With rev-vdW-DF2, we obtain for adsorbed (CH₃)₃CN on the (321) surface of molybdenum (1.67 nm² cell) a work function (4.2 per nm²) of 3.28 eV and a mean Bader charge per adsorbate (4.2 per nm²) of -0.92 e. Calculations on a hexagonal MoSi₂(101̄1) slab with a layer of O adatoms on its Si-terminated surface (1.07 nm² cell) with rev-vdW-DF2 (remark: lies above a mixture of thinner and denser layers in rev-vdW-DF2) yield a work function (3.7 per nm²) of 5.20 eV, a mean Bader charge per adsorbate (3.7 per nm²) of -1.59 e, a work function (9.4 per nm²) of 5.61 eV and a mean Bader charge per adsorbate (9.4 per nm²) of -1.59 e.